- SiCl3⁺ formation from gas-phase SiFCl3 (e⁻ + SiFCl3 → SiCl3⁺ + F + 2e⁻): B2GP-PLYP-D3(BJ)//ωB97X-D3(BJ) (remark: not checked against measurements) minimum energy thermochemically required for the reaction at 0 K 14.37 eV
- amorphous HfO2 surface bearing 6.7 OH groups per nm², reaction O-H* + HfCp2Cl2 → O-Hf(C5H5)Cl2* + CpH (HfCp2Cl2 = dichlorobis(cyclopentadienyl)hafnium), supercell area 1.19 nm², p_gas = 10 Pa: transition-state theory on rev-vdW-DF2//r2SCAN+rVV10 (remark: this method missed its lab check on sticking probabilities; one patch of a glass that a learned potential made; with estimated vibrations) common logarithm of the net per-site reaction rate in s⁻¹ at 150 °C, competition from other reactions ignored 1.7, common logarithm of the net per-site reaction rate in s⁻¹ at 250 °C, competition from other reactions ignored 1.0, common logarithm of the net per-site reaction rate in s⁻¹ at 350 °C, competition from other reactions ignored 0.5, common logarithm of the net per-site reaction rate in s⁻¹ at 450 °C, competition from other reactions ignored 0.2
- the gas-phase ion-pair formation e⁻ + Sn(OtBu)2 → Sn(OtBu)⁺ + OtBu⁻ + e⁻: PBE0-D3(BJ)//ωB97X-D3(BJ) (remark: not checked against measurements) minimum energy thermochemically required for the reaction at 0 K 8.00 eV
- beta-Ga2O3 (space group C2/m), interstitial C, in its lowest form at each charge: HSE (remark: not checked against measurements) minimum principal component of the elastic dipole tensor for q = 0 (positive = expansive) 9.5 eV, P_2 (q = 0), elastic dipole tensor eigenvalue with P_1 ≤ P_2 ≤ P_3 (positive for expansion) 13.6 eV, elastic dipole tensor, max. principal value (q = 0, > 0 for expansion) 23.7 eV
- rock-salt zirconium(III) nitride, indium on the zirconium site (In_Zr): GGA-PBEsol (remark: not checked against measurements) formation energy relative to the unstrained crystal at -1.5% hydrostatic volume strain 49 meV, formation energy relative to the unstrained crystal at +1.5% hydrostatic volume strain -51 meV, strain-induced change in formation energy, (001) biaxial strain of -2% 79 meV, strain-induced change in formation energy, (001) biaxial strain of +2% -138 meV, ΔE_f at -1% strain under uniaxial stress along [100] 18 meV, ΔE_f at +1% strain under uniaxial stress along [100] -27 meV
- the reaction SiHCH3* → CH3* + SiH* on Si-terminated MnP-type RhSi(011) (axes b < a < c): rev-vdW-DF2 (remark: not checked against measurements) surface reaction energy ΔE, each adsorbate in its own cell 0.04 eV
- bare, unpassivated (110) RuAl, C atom (in C14H17Ru; bonded to 3 H and C; one of 2 alike) of reacted Ru(EtCp)2 (split into C14H17Ru (on Al and Ru) and H (on Ru)), areal coverage of 1.00 per square nanometer: r2SCAN ΔSCF on r2SCAN+rVV10 geometries (remark: its lab check passed, but had no case like this; other products may be lower; the hole is probably overscreened in this small cell) binding energy of the C 1s photoemission line (zero at the Fermi level, calibrated using one measured line) 285.16 eV
- MoF4–MoSi2(110) adsorption system (tetragonal substrate, molybdenum/silicon surface termination): detailed balance with unit sticking on r2SCAN+rVV10//rev-vdW-DF2 (remark: the same calculation in rev-vdW-DF2 missed its lab check on binding energies) log10 k_des (s⁻¹) at 200 °C -23.2, log10 k_des (s⁻¹) at 300 °C -15.9, log10 k_des (s⁻¹) at 400 °C -10.7
- bare (110)-oriented tungsten surface, N atom (bonded to 3 C, and to W of the surface) of intact adsorbed NMe3, areal coverage of 0.88 per square nanometer: PBEsol ΔSCF on r2SCAN+rVV10 geometries (remark: not checked against measurements) core-level N 1s binding-energy shift (relative to N bonded to 3 C in gaseous NMe3, after adding the adsorbate-free surface's work function) 0.44 eV
- IrO(chd) adsorbed on Ir(211), chd: 1,3-cyclohexadiene: r2SCAN+rVV10//rev-vdW-DF2 (remark: the same calculation in rev-vdW-DF2 missed its lab check) E_form using solid Ir and CH4, H2O and H2 gases as references 4.95 eV
- aqueous species RuO(NH3)(H2O)4²⁺, six-coordinate octahedral, total spin 1: B3LYP-D4/C-PCM with no outer waters r(O–H) for the most positive H 0.974 Å, vibrational zero-point energy 380.8 kJ mol⁻¹, Ru coordination number 6
- reaction SiFBrI(g) + e⁻ → SiFBr(g) + I⁻(g): ωB97M-V//ωB97X-D3(BJ) (remark: not checked against measurements) minimum energy thermochemically required for the reaction at 0 K -1.82 eV
- silicon-doped Hf0.5Zr0.5O2, monoclinic P21/c polymorph, 6.25% cation-site doping, -2% biaxial strain relative to the polar phase's (001) plane, lowest-energy orientation for this phase, one Hf15Zr15Si2O64 SQS cell: HSE06 on r2SCAN+rVV10 geometries (remark: not checked against measurements; the monoclinic phase is strongly distorted) film energy relative to the polar orthorhombic phase (Pca2_1) film -61.6 meV per formula unit
- otherwise H-covered GaN(0001), reaction Mg(C5H5)2(g) + NH2* → NH(MgC5H5)* + C5H6(g) (exchange with a surface group; the two bonds swap partners) at a surface Ga atom, H on three top atoms in four, a neighbouring Ga bears H, 1.05 nm² cell: RPBE//r2SCAN+rVV10 (remark: not checked against measurements; the surface rearranged as it relaxed) adsorption energy before reaction (negative if bound) 0.10 eV, ΔE_rxn from the separated reactants to the separated products 0.33 eV, reaction energy excluding product desorption (separated reactants to adsorbed products) 0.59 eV, desorption energy of the gaseous product -0.26 eV
- Si(100)-2×1 fully covered by H-Si-Si-H dimers, one impact of a neutral 25 eV Ar atom, incident along the normal, on a line that passes 0.35 Å from H 1.4 Å above the top and 0.28 Å from Si at the top, slab at 0 K, depths below the host's highest atom, negative above it: r2SCAN molecular dynamics (remark: one trajectory, not a mean) total kinetic energy of the slab atoms after 34.7 fs 8.84 eV, total kinetic energy of the slab atoms after 56.9 fs 10.42 eV, total kinetic energy of the slab atoms after 116.4 fs 4.64 eV, total kinetic energy of the slab atoms after 182.6 fs 5.78 eV, total kinetic energy of the slab atoms after 291.3 fs 5.55 eV, total kinetic energy of the slab atoms after 353.5 fs 5.69 eV
- the reaction iPr-amd* + H2O* → HiPr-amd* + OH* on Co(0001), HiPr-amd: N,N'-diisopropylacetamidine, iPr-amd: N,N'-diisopropylacetamidinate: rev-vdW-DF2 O-H separation at the saddle point for the dissociating bond 1.10 Å, forming N-H bond distance at the TS 1.45 Å, modulus of the imaginary harmonic frequency of the transition structure on a rigid slab 125 cm^-1, q_Bader(ads) at the TS -0.56 e, zero-point energy contribution to the forward activation barrier -0.07 eV